We ran r²SCAN on HfNbTi₂O₈ (Pmmm) (-1.2% biaxial strain in the (001) plane) and found that its density of states within about 0.4 eV of the Fermi level is 0.412 states/eV per atom, its energy relative to the unstrained cell is 6.563 meV/atom and its mean in-plane stress, positive in tension is -7.646 GPa.

When β-pyrochlore CsOs₂O₆ is calculated with r²SCAN, the density of states within about 0.4 eV of the Fermi level is 0.581 states/eV per atom.

When SrHfMo2P6 (Pma2) is calculated with PBE, the density of states within about 0.4 eV of the Fermi level is 0.402 states/eV per atom.

We ran LDA on Co3Pd2 (I4/mmm) (spins ferromagnetic) and found that its density of states within about 0.4 eV of the Fermi level is 1.087 states/eV per atom, its spin polarisation near the Fermi level is -65.13 % and its largest spin moment on one atom is 1.896 μB.

When La₃FeAl₂O₉ (P4/mmm) is calculated with revPBE, the density of states within about 0.4 eV of the Fermi level is 0.183 states/eV per atom and the spin polarisation near the Fermi level is -59.93 %.

When Sc₂Pt₃Si₂ (Pbam) is calculated with PW91, the density of states within about 0.4 eV of the Fermi level is 0.237 states/eV per atom.

When Ag₂ZnIn₂S₅ (P3m1) (+1.5% biaxial strain in the (0001) plane) is calculated with LDA, the density of states within about 0.4 eV of the Fermi level is 0.327 states/eV per atom.

When NbW2RuO8 (Cmmm) is calculated with r²SCAN (remark: doubtful), the density of states within about 0.4 eV of the Fermi level is 0.322 states/eV per atom.

When WN (P63mc) (+1% uniaxial strain along [0001]) is calculated with PBEsol, the density of states within about 0.4 eV of the Fermi level is 0.402 states/eV per atom, the energy relative to the unstrained cell is 1.700 meV/atom and the uniaxial stress, positive in tension is 5.882 GPa.

We ran rev-vdW-DF2 on Pb3Si3C4Ge2 (P3m1) and found that its density of states within about 0.4 eV of the Fermi level is 0.184 states/eV per atom.

We ran PBEsol on Mg₂HgZnO₄ (Imm2) and found that its density of states within about 0.4 eV of the Fermi level is 0.065 states/eV per atom.

We ran r²SCAN on NbNiSi (F4̄3m) (remark: doubtful) and found that its density of states within about 0.4 eV of the Fermi level is 0.817 states/eV per atom.

When Co2NiSi6 (Cmcm) is calculated with PBE+D2, the density of states within about 0.4 eV of the Fermi level is 0.272 states/eV per atom.

We ran r²SCAN on Nb₃AsP₂ (Cm) (+2% biaxial strain in the (010) plane, other dimensions held) (remark: doubtful: the average over energy may be far from the value at the Fermi level itself, and can even change the other way) and found that its density of states within about 0.4 eV of the Fermi level is 0.278 states/eV per atom.

When ZrTi₇Si₈ (Amm2) (-1.6% biaxial strain in the (100) plane) is calculated with PBEsol, the density of states within about 0.4 eV of the Fermi level is 0.587 states/eV per atom, the energy relative to the unstrained cell is 4.779 meV/atom and the mean in-plane stress, positive in tension is -3.236 GPa.

We ran WC on HfMo₂N₃ (C2/m) and found that its density of states within about 0.4 eV of the Fermi level is 0.361 states/eV per atom.